r²SCAN+rVV10 gives the reaction N-H* + Ru(EtCp)(dmpd) → N-Ru(dmpd)* + EtCpH (Ru(EtCp)(dmpd) = (2,4-dimethylpentadienyl)(ethylcyclopentadienyl)ruthenium) on AlN(0001) with every outermost Al atom capped, 75% by NH2 and 25% by NH3 (1.00 nm² surface unit cell) (remark: crowded by its periodic images; the polar slab has an unscreened field) a Bader charge of the reacting N atom at the transition state of -1.26 e, a Bader charge of the reacting H atom at the transition state of 0.05 e and a Bader charge of the reacting Ru atom at the transition state of 0.86 e.
r²SCAN+rVV10 gives the reaction N-H* + SiH3(NiPr2) → N-SiH2(NiPr2)* + H2 (first ligand exchange) on β-Si3N4(0001) with 6.0 NH2 and 6.0 NH per nm² (1.50 nm² cell) (remark: charges from the smooth valence density) a Bader charge of the reacting N atom at the transition state of -1.90 e and a Bader charge of the reacting Si atom at the transition state of 2.85 e.
r²SCAN+rVV10 gives the reaction H* + H* → H2(g) (recombinative desorption) at two bonded surface atoms (Ga-H and N-H) on otherwise bare GaN(11-20) (surface cell area 1.14 nm²) a Bader charge of the reacting N atom at the transition state of -1.58 e and a Bader charge of the reacting Ga atom at the transition state of 1.61 e.
r²SCAN+rVV10 predicts that the reaction aniline → NHPh* + H* (dissociative adsorption) on clean ruthenium (0001) surface (surface cell area 1.01 nm²) has a Bader charge of the reacting N atom at the transition state of -1.12 e and a Bader charge of the reacting H atom at the transition state of 0.10 e.
r²SCAN+rVV10 gives the reaction [C2H6N]* + Ru(tmm)(CO)3 → [C2H6N]Ru(tmm)(CO)2* + CO (Ru(tmm)(CO)3 = tricarbonyl(trimethylenemethane)ruthenium) at a full inhibitor layer of bis(dimethylamino)dimethylsilane (bound by SiMe2(NMe2)2 → SiC4H12N* + C2H6N*; 1.1 per nm²) on clean (100) surface of TiN (1.78 nm² surface unit cell) (remark: its electronic state is in doubt) a Bader charge of the reacting N atom at the transition state of -1.17 e, a Bader charge of the reacting Ru atom at the transition state of 0.77 e and a Bader charge of the reacting C atom at the transition state of 0.82 e.
r²SCAN+rVV10 gives the reaction [C4H12NSi]* + Mo(CO)6 → [C4H12NSi]Mo(CO)5* + CO at a full inhibitor layer of bis(dimethylamino)dimethylsilane (bound by SiMe2(NMe2)2 + H* → SiC4H12N* + C2H7N; 1.8 per nm²) on amorphous Al2O3 film surface with an areal OH density of 7.2/nm² (1.11 nm² surface unit cell) (remark: an unconfirmed saddle; one patch of a glass that a learned potential made; the slab has a lower form) a Bader charge of the reacting N atom at the transition state of -1.42 e, a Bader charge of the reacting Mo atom at the transition state of 1.44 e and a Bader charge of the reacting C atom at the transition state of 1.10 e.
r²SCAN+rVV10 gives the reaction Mo(NtBu)2(NMe2)2 → Mo(NtBu)(NMe2)2* + NtBu* (Mo(NtBu)2(NMe2)2 = bis(tert-butylimido)bis(dimethylamido)molybdenum) at a full inhibitor layer of acetic acid (bound by AcOH → C2H3O* + O* + ½ H2; 3.9 per nm²) on Mo(110) (clean surface) (1.54 nm² surface unit cell) (remark: an unconfirmed saddle; the inhibitors move aside, over an unknown barrier) a Bader charge of the reacting N atom at the transition state of -1.21 e.
r²SCAN+rVV10 predicts that the reaction [C4H12NSi]* + Ru(dmbd)(CO)3 → [C4H12NSi]Ru(dmbd)(CO)2* + CO (Ru(dmbd)(CO)3 = tricarbonyl(2,3-dimethylbutadiene)ruthenium) at a full inhibitor layer of bis(dimethylamino)dimethylsilane (bound by SiMe2(NMe2)2 + H* → SiC4H12N* + C2H7N; 2.1 per nm²) on amorphous SiO2 film surface with an areal OH density of 4.1/nm² (1.45 nm² surface unit cell) (remark: an unconfirmed saddle; one patch of a glass that a learned potential made; the slab has a lower form) has a Bader charge of the reacting N atom at the transition state of -1.46 e, a Bader charge of the reacting Ru atom at the transition state of 0.86 e and a Bader charge of the reacting C atom at the transition state of 1.05 e.